Simulation summary

scandium iron ruthenium silicide (ScFeRuSi2) [No. 119], Mössbauer signal from 99Ru nuclei by DFT-r2SCAN → chemical isomer shift of Ru relative to ruthenium metal -0.22 mm/s, Ru quadrupole coupling constant 0.17 mm/s, zz component of the Ru electric-field-gradient tensor in its principal axis system 2.22 ×10²¹ V/m², EFG asymmetry parameter η at the Ru site 0.16